[MS1] CdHgSSe (Pmn21), neutral Hg-on-Cd antisite, 32-atom cell: calculated gap between the highest occupied and lowest unoccupied levels = 0.170 eV
[DFT-HSE06] NaLa2NbO6 (R3), Ce_{La} (site 2 of 2), 1 out of 6: calculated gap between the highest occupied and lowest unoccupied levels = 3.407 eV, net spin magnetic moment per cell = 1 Bohr magnetons, maximum atom-resolved spin moment = 0.942 Bohr magnetons
[DFT-HSE06] Sr2SnO4 (P42/ncm), rhenium-for-tin substitution, 1 in 4: calculated gap between the highest occupied and lowest unoccupied levels = 2.300 eV, net spin magnetic moment per cell = 3 Bohr magnetons, maximum atom-resolved spin moment = 1.729 Bohr magnetons
[r2SCANh] Rb4IrO4 (C2/m), neutral O vacancy, 36-atom cell: calculated gap between the highest occupied and lowest unoccupied levels = 0.569 eV, net spin magnetic moment per cell = 8 Bohr magnetons, maximum atom-resolved spin moment = 1.402 Bohr magnetons